DFT results

formula; symmetry; case; theory; remark; result
Fr2K2OCl2; I4/mmm; -; LDA; -; calculated band-gap energy 1.0 eV
ScAu2Ga; Fm-3m; -; HISS; -; "density of states N(E) averaged over approximately EF ± 0.2 eV 0.323 states/eV per atom; average band velocity magnitude at EF 9.660 10⁵ m/s"
Rh3Sb; P63/mmc; -; r2SCAN+D3(BJ)+SOC; -; V/N 15 A^3/atom
MgInGa4S8; F-43m; -; PBEsol; -; "density of states N(E) averaged over approximately EF ± 0.4 eV 0.182 states/eV per atom; G_VRH 16.27 GPa; polycrystalline Young's modulus (Hill) 45.54 GPa; elastic constant C11 81.37 GPa; elastic constant C12 72.24 GPa; elastic constant C44 35.28 GPa"
Ba2SnOS3; Immm; -; optB88-vdW; -; electron effective mass 0.24 mₑ
MgLuNS; P4/mmm; -; PBEsol; -; formation enthalpy -1.4 eV/atom
BaMgGeSe4; P4/nbm; -; PBEsol; without LO-TO splitting; highest optical phonon frequency at Γ 334 cm^-1
VPtS3Te; P3m1; lattice fixed to that of SnPtS3Te; PBEsol+SOC; -; net spin moment 0.2 Bohr magnetons per atom
Sr2FeO3; Immm; -; HISS; doubtful; V/N 15 A^3/atom
Sc2As2STe5; R3m; -; r2SCAN+rVV10; doubtful; electron effective mass 0.99 mₑ
ZrPd2Mg; Fm-3m; -; r²SCAN; doubtful; average band velocity magnitude at EF 5.910 10⁵ m/s
Ge2W; I4/mmm; -; TM; doubtful: the cell isn't fully relaxed; V/N 15 A^3/atom
CaZrSn2O7; C2; -; PBEsol; -; Debye temperature from elastic constants 335.5 K
TiGeO4; I-4m2; under biaxial strain of -3.6% in the (110) plane; PBEsol; -; "E_strain 23.45 meV/atom; avg. in-plane stress (+ = tension) -9.642 GPa"
Pd7Fe; Fm-3m; -; PBEsol; without LO-TO splitting; highest optical phonon frequency at Γ 247 cm^-1
Hf2V2W3; R-3m; -; HSE06; -; calculated band-gap energy 0.0 eV